crystal & space group & system & theory & remark & E$_{surf}$ [J m-2] & expt. \\
\hline
Li2SnN2 & P-3m1 & (11-20) surface, 6.5 Å film & r²SCAN & - & 1.5 & - \\
ZrHf3O8 & Cmmm & (100) surface, 10.3 Å film & r²SCAN & - & 1.3 & - \\
W$_{6}$C$_{5}$ & C2/m & (110) facet, 13.1 Å thick film & LDA & doubtful: it includes the strain energy of another functional's geometry & 2.5 & - \\
Sr & Fm$\bar{3}$m & (001) facet, 15.0 Å thick film & revPBE & doubtful: it includes the strain energy of another functional's geometry & 0.3 & - \\
Li$_{2}$TiO$_{3}$ & Immm & (010) facet, 5.9 Å thick film & rigid-ion Morse (force field) & - & 1.3 & - \\
TiRu$_{2}$Cu & P4/mmm & (110) facet, 6.5 Å thick film & PW91 & doubtful: it includes the strain energy of another functional's geometry & 1.9 & - \\
CaI$_{2}$ & Pnnm & (001) facet, 9.1 Å thick film & PBEsol+D3(BJ) & doubtful: it includes the strain energy of another functional's geometry & 0.4 & - \\
Al3Sb2As & P3m1 & (11-20) surface, 6.4 Å film & MACE-MPA-0 (machine-learned potential) & - & 0.5 & - \\
half-Heusler ZrCoSb & - & (110) facet, 4.3 Å thick film & MACE-MPA-0 (machine-learned potential) & - & 1.5 & - \\
Sn2Si2Ge3C & Cm & (010) surface, 7.8 Å film & GGA-PBE & - & 0.4 & - \\
NbGe$_{2}$ & I4/mmm & (001) facet, 8.5 Å thick film & GGA-PBEsol & - & 1.4 & - \\
CsCNS & Pnma & (100) surface, 4.0 Å film & GGA-PBEsol & - & 0.1 & - \\
Fe$_{3}$Ni$_{2}$ & C2/m & (100) facet, 17.4 Å thick film & PET-OMat-S (machine-learned potential) & - & 2.2 & - \\
AlGaN$_{2}$ & R$\bar{3}$m & (10$\bar{1}$0) facet, 3.4 Å thick film & GGA-PBEsol & doubtful: it includes the strain energy of another functional's geometry & 2.3 & - \\
ScGaN$_{2}$ & R$\bar{3}$m & (10$\bar{1}$0) facet, 5.4 Å thick film & PET-OMat-S (machine-learned potential) & doubtful: the cells may differ in a second way, such as a distortion that only some of them made, so their differences needn't come from the stated change & 1.2 & - \\
Zr2N & P42/mnm & (100) surface, 13.4 Å film & GGA-PBEsol & - & 2.6 & - \\
Ta$_{2}$Mo & Fmmm & (001) facet, 6.8 Å thick film & PW91 & doubtful: it includes the strain energy of another functional's geometry & 2.5 & - \\
AlN & Fm-3m & (001) surface, 4.0 Å film & PBE+D4 & doubtful: it includes the strain energy of another functional's geometry & 2.0 & - \\
GaAlPAs & P3m1 & (11$\bar{2}$0) facet, 9.8 Å thick film & PET-OMAD-S (machine-learned potential) & - & 0.7 & - \\
delafossite CuInO$_{2}$ & - & (10$\bar{1}$0) facet, 6.8 Å thick film & GGA-PBE & - & 1.2 & - \\
Au & Fm$\bar{3}$m & (111) facet, 12.0 Å thick film & EAM (force field) & - & 1.2 & Au (Fm-3m): mean surface energy 1.37 J/m² \\
PbFBr & P4/nmm & (100) surface, 8.3 Å film & rev-vdW-DF2 & doubtful: it includes the strain energy of another functional's geometry & 0.4 & - \\
MoPt2-type VNi$_{2}$ & - & (110) facet, 10.2 Å thick film & GGA-PBEsol & - & 2.6 & - \\
ScAg$_{2}$ & I4/mmm & (001) facet, 13.5 Å thick film & PET-OMat-S (machine-learned potential) & - & 1.2 & - \\